hexagonal GST by r2SCAN+D4 → calculated monolayer Eg,dir − Eg 0.02 eV, depth of the highest occupied state below the vacuum level in an isolated layer 4.89 eV, work function difference ΔΦ between the two faces of a free-standing layer 0.00 eV, calculated bulk-to-monolayer band-gap widening 0.43 eV, net sheet magnetisation of a free-standing layer 0 μB per nm²
thallium(I) hydroxide (space group R-3m, no. 166) by rev-vdW-DF2 → calculated monolayer Eg,dir − Eg 0.85 eV, depth of the highest occupied state below the vacuum level in an isolated layer 4.84 eV, work function difference ΔΦ between the two faces of a free-standing layer 0.75 eV, calculated bulk-to-monolayer band-gap widening 2.29 eV, net sheet magnetisation of a free-standing layer 0 μB per nm²
MgSeO3 (space group R-3) by vdW-DF3-opt2 → calculated monolayer Eg,dir − Eg 0.00 eV, depth of the highest occupied state below the vacuum level in an isolated layer 6.05 eV, work function difference ΔΦ between the two faces of a free-standing layer 0.00 eV, calculated bulk-to-monolayer band-gap widening 0.80 eV, net sheet magnetisation of a free-standing layer 0 μB per nm²
NbSe2Cl2 (space group C2/m) by vdW-DF-cx → calculated monolayer Eg,dir − Eg 0.00 eV, depth of the highest occupied state below the vacuum level in an isolated layer 5.32 eV, work function difference ΔΦ between the two faces of a free-standing layer 0.00 eV, calculated bulk-to-monolayer band-gap widening 0.65 eV, net sheet magnetisation of a free-standing layer 0 μB per nm²
Pd2IBrCl2 (space group Pc, no. 7) by DFT-r2SCAN → calculated monolayer Eg,dir − Eg 0.07 eV, depth of the highest occupied state below the vacuum level in an isolated layer 6.24 eV, work function difference ΔΦ between the two faces of a free-standing layer 1.00 eV, calculated bulk-to-monolayer band-gap widening 0.36 eV, net sheet magnetisation of a free-standing layer 0 μB per nm²
molybdenum sulfide selenide (space group R-3m, no. 166) by r2SCAN+D4 → calculated monolayer Eg,dir − Eg 0.05 eV, depth of the highest occupied state below the vacuum level in an isolated layer 5.84 eV, work function difference ΔΦ between the two faces of a free-standing layer 0.75 eV, calculated bulk-to-monolayer band-gap widening 1.35 eV, net sheet magnetisation of a free-standing layer 0 μB per nm²
Hf3Sn2Se8 (space group R-3m, no. 166) by r2SCAN+rVV10 → calculated monolayer Eg,dir − Eg 0.00 eV, depth of the highest occupied state below the vacuum level in an isolated layer 5.16 eV, work function difference ΔΦ between the two faces of a free-standing layer 0.00 eV, calculated bulk-to-monolayer band-gap widening 0.88 eV, net sheet magnetisation of a free-standing layer 0 μB per nm²
As2SeS2 (space group Cmc2_1, no. 36) by r2SCAN+rVV10 → calculated monolayer Eg,dir − Eg 0.09 eV, depth of the highest occupied state below the vacuum level in an isolated layer 6.00 eV, work function difference ΔΦ between the two faces of a free-standing layer 1.08 eV, calculated bulk-to-monolayer band-gap widening 1.06 eV, net sheet magnetisation of a free-standing layer 0 μB per nm²